Simulation summary

We ran r2SCAN on r2SCAN+rVV10 geometries on intact adsorbed SiMe3(NHSiMe3) on O-precovered Ru(0001) (0.25 ML, hcp sites, 2×2) (adsorbed at an areal density of 0.99/nm²) and found that its work function after adsorption is 4.28 eV.
When intact adsorbed Sn(NMe2)4 on bare (110)-oriented molybdenum surface (adsorbed at an areal density of 0.89/nm²) is calculated with r2SCAN on r2SCAN+rVV10 geometries (remark: at best metastable, as a reacted form is lower), the work function after adsorption is 3.67 eV.